First-principles data

| compound | symmetry | functional | G0W0 quasiparticle lifetime of electrons 2 eV above the Fermi level [fs] | inelastic mean free path (IMFP) of 2 eV electrons from G₀W₀ [nm] | inelastic mean free path (IMFP) of 5 eV electrons from G₀W₀ [nm] | inelastic lifetime τ of 2 eV holes in the G0W0 approximation [fs] | inelastic mean free path (IMFP) of 2 eV holes from G₀W₀ [nm] |
|---|---|---|---|---|---|---|---|
| LiMgHf | P4/nmm | G0W0 from r²SCAN | 5.3 | 2.2 | 0.6 | 3.7 | 1.5 |